The C_O–W_Hf complex in monoclinic hafnium dioxide in P21/c (charge +2, on the O site with 3 Hf at 2.04 to 2.14 Å) was studied in r2SCAN (remark: such values missed their lab check, which had only other elements), where its Hf 4f binding energy shift relative to defect-free bulk in the initial-state approximation (single atom 3.1 Å from the defect centre) equals 0.62 eV, its Hf 4f binding energy shift from the defect-free crystal in the initial-state approximation, for one atom 3.2 Å from the defect centre (lower value of 2 site types at this distance) equals 0.27 eV and its initial-state ΔE_B(Hf 4f) w.r.t. perfect crystal (avg. of 2 atoms at r = 3.2 Å from defect center, higher-valued of 2 site types at this r) equals 0.66 eV.